Computed values

Within HSE, RbAu2SbSe4 (I222, No. 23) is found to have a calculated bandgap energy of 1.3 eV.

Heusler Ru2NbAl was studied in r²SCAN, where its calculated bandgap energy equals 0.0 eV.

Within HSE, Th2C2S (C2/c, No. 15) is found to have a calculated bandgap energy of 0.0 eV.

Within r²SCAN, the Sc-Mg-Pd-Ga compound ScMgPdGa (F-43m, No. 216) is found to have a calculated bandgap energy of 0.0 eV.

Within HSE, thallium lead uranium oxide (Tl4PbU3O12) (Im-3m, No. 229) is found to have a calculated bandgap energy of 3.2 eV.

Within HSE, chromium vanadium oxide (CrVO3) (P1, No. 1) is found to have a calculated bandgap energy of 2.7 eV.

Ba2GeO4 (P21/c, No. 14) was studied in HSE, where its calculated bandgap energy equals 5.8 eV.

strontium osmium nitride (Sr3OsN3) (P63/m, No. 176) was studied in r²SCAN, where its calculated bandgap energy equals 0.1 eV.

ZnGaAlTe3Se (P1) was studied in HSE, where its calculated bandgap energy equals 2.1 eV.

thallium titanium fluoride (Tl2TiF6) (P-3m1, No. 164) was studied in HSE, where its calculated bandgap energy equals 5.1 eV.

Within HSE, Pu2Br2F3 (C2/m, No. 12) is found to have a calculated bandgap energy of 1.5 eV.

RaHgF4 (C2/c) was studied in HSE, where its calculated bandgap energy equals 4.4 eV.

Within HSE, C17H14FNO3 (P21, No. 4) is found to have a calculated bandgap energy of 5.1 eV.

Tm(SO4)(OH) (P21/c, No. 14) was studied in HSE (remark: 4f levels left out), where its calculated bandgap energy equals 7.8 eV.

Within HSE, HfGeCl6 (P-31c) is found to have a calculated bandgap energy of 4.3 eV.

SrAl2Si2O8 (P-3c1, No. 165) was studied in r²SCAN, where its calculated bandgap energy equals 5.4 eV.